Computed values

crystal  space group  system  theory  remark  result
the reaction Ta(CH3O)2(NH3)* → Ta(CH3O)2(NH2)* + H* on N-terminated ε-TaN(10-11)  -  -  optB88-vdW//rev-vdW-DF2  the same calculation in rev-vdW-DF2 missed its lab check  barrier height from the adsorbed reactant to the transition state 0.68 eV
Mo-doped Zn₂SnO₄ (P₄₁₂₂), 25% Mo_Sn, 3.1×10²¹ cm⁻³  -  periodic array of neutral dopants, at the undoped r2SCAN lattice, no spin-orbit coupling  TASK on r2SCAN geometries  not checked against measurements; one dopant per cell can't show mixed charge states  free-carrier-to-dopant ratio n_free/N_dop (carriers in host bands) 0.00
Co(CO)₄* on Si-terminated CoSi₂(111) precovered by N(CH₃)₂* at 2.7 nm⁻²  -  1.12 nm² cell  rev-vdW-DF2  -  shortest adsorbate-to-substrate Co–Si bond distance 2.34 Å; shortest adsorbate-to-substrate C–Co bond distance 1.90 Å; shortest adsorbate-to-substrate C–Si bond distance 2.24 Å; shortest adsorbate-to-substrate O–Si bond distance 1.78 Å; longest cobalt-carbon bond length in the adsorbate 1.91 Å; longest carbon-oxygen bond length in the adsorbate 1.34 Å
dimolybdenum carbide  Pbcn  cadmium interstitial (Cdᵢ)  RPBE on r2SCAN geometries  not checked against measurements  dissolution energy of Cd, referenced to bulk Cd 7.67 eV